Calculated properties

Task: estimate the N12-SX result for the (0 1 0) surface plane of durangite (AlNaAsO₄F) (8.5 Å thick layer).
Answer: conduction band minimum below the vacuum level 3.53 eV

Task: estimate the PBEsol result for the (0 1 0) surface plane of ZnGePAs (Cc, #9) (11.8 Å thick layer).
Answer: conduction band minimum below the vacuum level 4.59 eV

Task: estimate the r2SCAN result for the (0 1 0) surface plane of Zn₂CdMgSe₄ (Cm, #8) (10.3 Å thick layer).
Answer: conduction band minimum below the vacuum level 3.74 eV

Task: estimate the HSE06+D3(BJ) result for a 2D sheet of Ga₆Te₂Se₃S (Cm, #8) (N = 2 layers) (remark: doubtful).
Answer: conduction band minimum below the vacuum level 3.73 eV

Task: estimate the N12-SX result for a (100)-oriented film of CuBaSF (thickness ≈ 8 Å, Cl substituted for the outermost F).
Answer: conduction band minimum below the vacuum level 2.41 eV

Q: What does mBEEF give for the (1 0 0) surface plane of Li₂RbF₃ (Immm, #71) (9.6 Å thick layer)?
A: The conduction band minimum below the vacuum level is 0.95 eV.

Q: What does r2SCAN give for the (0 1 0) surface plane of Zn₄CdTe₅ (Cm, #8) (4.3 Å thick layer)?
A: The conduction band minimum below the vacuum level is 2.90 eV.

Task: estimate the PBEsol result for the (1 0 0) surface plane of Ag₂Cs₃Cl₃Br₂ (I4/mmm, #139) (7.7 Å thick layer).
Answer: conduction band minimum below the vacuum level 2.78 eV

Task: estimate the r2SCAN result for the (1 1 0) surface plane of CdBeO₂ (I-42d, #122) (9.8 Å thick layer).
Answer: conduction band minimum below the vacuum level 3.97 eV

Task: estimate the PBEsol result for the (11-20) surface plane of Al₃Ga₂PAs₄ (R3m, #160) (8.0 Å thick layer).
Answer: conduction band minimum below the vacuum level 4.28 eV

Task: estimate the r2SCAN result for the (1 0 0) surface plane of NiSeO₃ (Pnma, #62) (5.8 Å thick layer) (remark: not the ground state).
Answer: conduction band minimum below the vacuum level 5.31 eV

Q: What does HSE06 give for the (001) surface of ScBiO3 (P21/c) (3.8 Å film)?
A: The conduction band minimum below the vacuum level is 1.54 eV.

Q: What does HSE06 give for the (1 1 0) surface plane of CrYLaN₄ (P2₁/m, #11) (7.6 Å thick layer)?
A: The conduction band minimum below the vacuum level is 1.98 eV.

Q: What does PBEsol give for the (11-20) surface of Na5HCl4 (R-3m) (7.8 Å film)?
A: The conduction band minimum below the vacuum level is 1.75 eV.

Q: What does HSE06 give for the (11-20) surface plane of SrHOCl (P6₃mc, #186) (10.3 Å thick layer)?
A: The conduction band minimum below the vacuum level is 1.24 eV.

Q: What does HSE06 give for the (10-10) surface of CaCuBi (P-62m) (6.2 Å film) (remark: doubtful)?
A: The conduction band minimum below the vacuum level is 2.82 eV.

Q: What does r2SCAN give for the (1 0 0) surface plane of AlCaSiN₃ (P2₁, #4) (9.8 Å thick layer)?
A: The conduction band minimum below the vacuum level is 1.07 eV.

Task: estimate the r2SCAN+D3(BJ) result for the (1 0 0) surface plane of BaSbO₂Cl (Cmcm, #63) (11.6 Å thick layer).
Answer: conduction band minimum below the vacuum level 2.68 eV

Q: What does LDA give for the (0 0 1) surface plane of Al₃YO₆ (C2/c, #15) (10.2 Å thick layer)?
A: The conduction band minimum below the vacuum level is 2.83 eV.

Task: estimate the r2SCAN+rVV10 result for the (100) surface of VBiO3 (Pnma) (11.2 Å film).
Answer: conduction band minimum below the vacuum level 3.68 eV

Task: estimate the r2SCAN result for the (1 0 0) surface plane of double perovskite CuIrSr₂O₆ (10.6 Å thick layer) (remark: not the ground state).
Answer: conduction band minimum below the vacuum level 4.96 eV

Q: What does sX-LDA give for the (1 1 0) surface plane of alpha-MgLiN (F-43m, #216) (8.8 Å thick layer)?
A: The conduction band minimum below the vacuum level is 2.83 eV.

Task: estimate the PBEsol result for the (1 0 0) surface plane of AlGa₂Sb₃ (Cmc2₁, #36) (19.4 Å thick layer).
Answer: conduction band minimum below the vacuum level 3.87 eV

Task: estimate the PBEsol result for a (001)-oriented film of PtNi₂F₈ (thickness t ≈ 8 Å (ordered-cell indices), Br substitution at the outermost F sites).
Answer: conduction band minimum below the vacuum level 5.27 eV

Q: What does HSE06 give for the (0 1 0) surface plane of HgCd₂O₃ (Imm2, #44) (5.4 Å thick layer)?
A: The conduction band minimum below the vacuum level is 4.77 eV.

Task: estimate the rVV10 result for a 2D sheet of TiZr₂Hf₂Se₁₀ (Cm, #8) (1 ML).
Answer: conduction band minimum below the vacuum level 5.39 eV

Q: What does PBEsol give for the (10-10) surface of Ag3AuSe2 (R32) (4.2 Å film)?
A: The conduction band minimum below the vacuum level is 3.99 eV.

Task: estimate the r2SCAN+D3(BJ) result for a 2D sheet of CdAt₂ (R-3m, #166) (N = 4 layers).
Answer: conduction band minimum below the vacuum level 4.02 eV

Q: What does PBEsol give for the (0 1 0) surface plane of CdAg₂SiS₃Te (Cm, #8) (11.8 Å thick layer)?
A: The conduction band minimum below the vacuum level is 4.29 eV.

Q: What does PBEsol give for the (11-20) surface of Rb2LiRhBr6 (P-3m1) (14.5 Å film)?
A: The conduction band minimum below the vacuum level is 4.40 eV.

Q: What does vdW-DF3-opt2 give for the (1 0 0) surface plane of CuLaO₃ (P2₁/c, #14) (12.8 Å thick layer)?
A: The conduction band minimum below the vacuum level is 3.43 eV.

Q: What does MS1 give for the (010) surface of HgZn2SSe2 (Imm2) (8.1 Å film)?
A: The conduction band minimum below the vacuum level is 4.14 eV.